According to r²SCAN+rVV10//rev-vdW-DF2, the reaction SiCl3OCH(CH3)2* → CH3CH(CH3)O* + SiCl3* on Si/Ti-terminated Ti5Si3(0001) (remark: not checked against measurements; run without spin, with rev-vdW-DF2's change with spin added; the program warned about an electronic state) has a reaction energy with each species adsorbed separately of -2.16 eV.

At the rev-vdW-DF2 on r²SCAN+rVV10 geometries level, the reaction Si-O + CH3OH → Si-OCH3 + H-O of one molecule with one Si-O bond in amorphous organosilicate dielectric (SiCOH) averaging 0.33 methyl groups per silicon atom (simulated as Si$_{30}$C$_{10}$O$_{55}$H$_{30}$) (local geometry of one site selected for a low transition state: Si–O 1.63 Å, Si–O–Si 126°, 4 O nearest neighbours at the attacked Si, 2 Si at the leaving O) (remark: the same calculation in r2SCAN+rVV10 missed its lab check on reaction energies; the glass is a bond-switching model) shows a ΔE$_{rxn}$ (vs. free molecule + empty glass, negative = favourable) of -0.24 eV.

According to HSE06-D3(BJ)//r²SCAN+rVV10, the reaction O-H* + InMe2(dmp) → O-InMe(dmp)* + CH4 (first ligand exchange; dmp = 3-dimethylaminopropyl) on hydroxylated rutile SnO2(110), with 4.7 terminal OH and 4.7 bridging OH per nm² (1.29 nm² cell) (remark: not checked against measurements; other bonds change too; sensitive to the slab's thickness) has a reaction energy from separated reactants to separated products of -1.95 eV, a ΔE$_{rxn}$ from the separated reactants to the adsorbed products, prior to desorption of -2.19 eV and a desorption energy of the volatile product of 0.25 eV.

According to rev-vdW-DF2//r²SCAN+rVV10, the ligand transfer F* + AlH(CH3)2 → H* + AlF(CH3)2, which hands H to a top La atom (originally bonded to 9 F) on LaF$_3$ (0001) (1.33 nm² surface cell) (remark: not checked against measurements; a ligand lies under the surface in that form) has an overall reaction energy for the lowest-energy surface structure found, separated reactants to separated products of 0.27 eV.

According to r²SCAN+rVV10//rev-vdW-DF2, splitting of chemisorbed CH$_2$N(CH$_2$)CH$_2$CH$_2$N into adsorbed CH$_2$CH$_2$N(CH$_2$)CH$_2$ and a nitrogen adatom on Al-terminated Ni$_2$Al$_3$(10$\bar{1}$1) (remark: not checked against measurements) has a reaction energy with each species adsorbed separately of -0.85 eV.

At the HSE06-D3(BJ)//r²SCAN+rVV10 level, the etch step (*NH)2(*O)Si(OH) + HF(g) → (*NH)2SiF(OH) + *OH (HF breaking the Si-O back bond) on amorphous Si$_2$N$_2$O with 1.7 × 10¹⁴ NH$_2$/cm², 3.4 × 10¹⁴ OH/cm² and 3.4 × 10¹⁴ NH/cm² (cleavage of the 1.66 Å bond of the Si initially coordinated by O at 1.62 and 1.66 Å and N at 1.70 and 1.73 Å, cell area 1.18 nm²) (remark: not checked against measurements; one patch of a glass that a learned potential made; one site of one small amorphous model; the product has a lower form; the surface is metastable, as it has a lower form) shows an energy of reaction from isolated reactants to product at the most favorable site sampled of -0.71 eV.

At the optB88-vdW//rev-vdW-DF2 level, H transfer to the surface (SiH$_2$I$_2$* → SiHI$_2$* + H*) on the Si-terminated (112) slab of tetragonal MoSi$_2$ with a preadsorbed I layer of 5.6 atoms nm⁻² (surface cell area 1.24 nm²) (remark: not checked against measurements; the surface itself rearranges; the layer rearranges into a higher form than its reference, and a lower one may exist; the search may have missed a lower arrangement of the layer) shows a reaction energy with each species adsorbed separately of 0.32 eV.

At the RPBE//r²SCAN+rVV10 level, the ligand transfer F* + SnCl4 → Cl* + SnFCl3, which hands Cl to a top Al atom (originally bonded to 3 O and 3 F) on fluorinated α-phase Al$_2$O$_3$(0001) with 15.3 F per square nanometre (1.37 nm² surface cell) (remark: not checked against measurements; a surface atom is also pulled from its site; the product has a lower form) shows a reaction energy from the separated reactants to the separated products of 2.26 eV and an energy to desorb the gaseous product of 0.05 eV.

At the r²SCAN+rVV10 level, the ligand transfer F* + Si(CH3)3(OCH3) → OCH3* + SiF(CH3)3, which hands OCH3 to a top Li atom (originally bonded to 5 F) on LiF (100) (1.18 nm² surface cell) (remark: not checked against measurements; a surface atom is also pulled from its site) shows a ΔE$_{rxn}$ (separated reactants → adsorbed products, before desorption) of 1.51 eV.

At the optB88-vdW//rev-vdW-DF2 level, the reaction OH* → H* + O* on Al-terminated D023-ZrAl3(110) (remark: not checked against measurements) shows a reaction energy with each species adsorbed separately of -0.58 eV.

At the optB88-vdW//rev-vdW-DF2 level, the reaction Hf(NH3)Cl2* → Hf(HCl)(NH2)Cl* on Hf/N-terminated HfN(100) (remark: this method puts whole depositions too far uphill) shows a reaction energy with each species adsorbed separately of 1.57 eV.

According to optB88-vdW//rev-vdW-DF2, *PF$_2$ → *PF + *F over Pt(111) (remark: not checked against measurements) has a reaction energy with each species adsorbed separately of 0.99 eV.